Calculated properties

Calculations on B4 Mg1 Mn1 in Pbam with r2SCAN yield an average volume per atom of 8.7 A^3/atom.

Calculations on Be4 Se1 Te3 in P-4m2 with HSE06 yield a theoretical Eg of 2.63 eV.

Calculations on Au1 Ni1 Te1 in I4/mmm with r²SCAN+rVV10 yield a net magnetic moment μ of 0.00 μB per atom.

With r²SCAN+DMFT at 600 K with a fixed double counting, paramagnetic, we obtain for Ga3 Mn5 Ni1 V3 in I-4m2 (double counting: fixed, bands: r2scan, kelvin: 600) a DMFT gap in the paramagnetic phase of 0.0 eV, a largest long-lived local moment along one axis in paramagnetic DMFT of 1.01 μB and a largest unscreened (instantaneous) local moment along one axis within DMFT of 2.27 μB.

Calculations on MgNbO3 in R3c (double counting: following, bands: pbesol, kelvin: 600) with PBEsol+DMFT at 600 K with no U on the anions, paramagnetic yield a DMFT gap in the paramagnetic phase of 0.0 eV, a m*/m_band (DMFT) of 1.44, a DMFT Sommerfeld coefficient per mole of formula units of 15.8 mJ/(mol K²), a largest long-lived local moment along one axis in paramagnetic DMFT of 0.45 μB and a largest unscreened (instantaneous) local moment along one axis within DMFT of 1.58 μB.

With r2SCAN, we obtain for Ca5Cu4S7 in P63/mmc a theoretical Eg of 1.73 eV.

With r2SCAN, we obtain for the (102) surface of BeGa2S4 in I-4 an E_surf of 0.68 J/m2.

Calculations on B3 Ca1 Hf1 La1 N6 in P-1 with HSE06 yield a theoretical smallest valence-to-conduction band separation at the same k-point of 3.70 eV.

With r2SCAN, we obtain for the (001) surface of Ag1 N1 S1 Ti1 in Pmmn an E_surf of 0.39 J/m2.

With r2SCAN, we obtain for the (131) surface of Co1 Ge2 Y1 in Cmcm (no spin) an E_surf of 1.22 J/m2.

Calculations on Ru1 Sb3 Sr3 in P1 with r2SCAN yield a crystal density of 5.45 g/cm³, an energy above the convex hull of competing phases of 70 meV/atom, an E_coh of 3.69 eV per atom and a DOS(EF) of 0.22 per eV per atom.

Calculations on ZnWN2 in R3m with r2SCAN yield a crystal density of 11.65 g/cm³, an energy above the convex hull of competing phases of 35 meV/atom and an E_coh of 5.17 eV per atom.

With HSE06, we obtain for Ca3PaHf3TaO14 in R-3m a theoretical smallest valence-to-conduction band separation at the same k-point of 4.59 eV.

Calculations on AgCu2SbS4 in I-42m with r2SCAN yield a net magnetic moment μ of 0.00 μB per atom.

Calculations on Na4MoSe5 in R-3m with r2SCAN yield a theoretical Eg of 0.00 eV.

With r²SCAN with spin-orbit coupling in second variation, we obtain for Co4 Fe1 in I4/m a r2SCAN orbital moment on the atom with the largest magnetic moment of 0.043 μB.

With r²SCAN+rVV10, we obtain for Ca1 Pt1 Te1 in F-43m a formation energy per atom of -1.07 eV per atom.

With r2SCAN, we obtain for Al1 Ga1 La1 in P6_3/mmc a crystal density of 5.29 g/cm³, an energy above the convex hull of competing phases of -6 meV/atom, an E_coh of 4.15 eV per atom and a DOS(EF) of 0.50 per eV per atom.

With r2SCAN, we obtain for Ba2 Hf1 O5 Ra1 in Immm a net magnetic moment μ of 0.00 μB per atom.

With r2SCAN, we obtain for As1 Fe2 Se3 in Pm a theoretical Eg of 0.00 eV.

With r2SCAN, we obtain for the (001) surface of B3 Co4 Mn2 in Pmma an E_surf of 2.77 J/m2.

With r²SCAN+U+rVV10, we obtain for Bi2 Fe1 O5 in P2_1 a formation energy per atom of -1.38 eV per atom.

Calculations on post-perovskite sodium nickel trifluoride with r2SCAN yield a formation energy per atom of -2.56 eV per atom.

Calculations on the (10-13) surface of Be2 Ga1 Ge1 La2 in P6_3mc with r2SCAN yield an E_surf of 1.17 J/m2.

Calculations on ZnCo3Fe7GeO16 in Cm with r²SCAN+U yield a net magnetic moment μ of 0.82 μB per atom.

Calculations on Ga1 O3 Ta1 in R3m with r2SCAN yield a net magnetic moment μ of 0.00 μB per atom.

With AFQMC on cohesion (against r²SCAN+rVV10), we obtain for Sr1 Te4 Y2 in C2/m an AFQMC correction to the cohesive energy of -0.11 eV per atom.

Calculations on chalcopyrite copper thiogallate with HSE06 yield a theoretical smallest valence-to-conduction band separation at the same k-point of 2.15 eV. When it is measured, the band gap is 2.33 eV.

Calculations on NaAgXeO2 in P21/c with r2SCAN yield a crystal density of 4.11 g/cm³ and an E_coh of 2.51 eV per atom.

Calculations on Al1 Nb1 Ti4 in P3m1 with PBEsol yield a bulk modulus B0 of 130 GPa.

Calculations on Bi1 La1 S5 Sn1 in P2_1/m with r²SCAN+rVV10 yield an average volume per atom of 23.6 A^3/atom.

With HSE06, we obtain for Al1 F4 H2 O2 Sc1 in Imma a formation energy per atom of -3.00 eV per atom.